First-principles data

scattering in proportion to the density of states in r2SCAN with spin-orbit coupling predicts that BaGa2As2 (P2/m) (temperature: 600, doping: 19) has a S (n_e = 10¹⁹ cm⁻³, T = 600 K, τ⁻¹ ∝ DOS) of -129 μV K⁻¹ and a p-type Seebeck coefficient S (10¹⁹ cm⁻³, 600 K, DOS-proportional scattering) of 150 μV K⁻¹.